First-principles data

DFT-HSE06 run on titanium silicide (TiSi) (Cmcm, #63), (010) slab, 4.7 Å thick film (remark: doubtful: it includes the strain energy of another functional's geometry) finished: surface energy = 1.74 J/m2
BEEF-vdW run on Cd5S2Se3 (Imm2), (100) surface, 4.2 Å film (remark: doubtful: it includes the strain energy of another functional's geometry) finished: surface energy = 0.30 J/m2
DFT-r2SCAN run on barium gold germanide (BaAu3Ge) (I4mm, #107), (100) slab, 7.1 Å thick film finished: surface energy = 0.68 J/m2
r²SCAN+D3(BJ) run on Ca-La-Zn-Ga compound Ca2LaZn2Ga2 (R-3m, #166), (11-20) slab, 6.6 Å thick film (remark: doubtful: it includes the strain energy of another functional's geometry) finished: surface energy = 1.15 J/m2
DFT-r2SCAN run on Mo-Rh-Ga compound MoRh5Ga4 (P4/mmm, #123), (110) slab, 8.1 Å thick film finished: surface energy = 1.71 J/m2
WC run on La6SbTe3S2 (C2/m), (010) surface, 19.6 Å film (remark: doubtful: it includes the strain energy of another functional's geometry) finished: surface energy = 0.98 J/m2
DFT-HSE06 run on Sc-Au-Al compound Sc2AuAl3 (P63/mmc, #194), (10-10) slab, 4.6 Å thick film (remark: doubtful: it includes the strain energy of another functional's geometry) finished: surface energy = 1.36 J/m2
DFT-r2SCAN run on yttrium copper oxide (Y3CuO) (Cmcm, #63), (100) slab, 5.3 Å thick film finished: surface energy = 1.27 J/m2